Calculated properties

Compound; Symmetry; Theory; Magnetic moment [μ_B/atom]
Sr2NF (strontium nitride fluoride); No. 141; DFT (r2SCAN); 0.0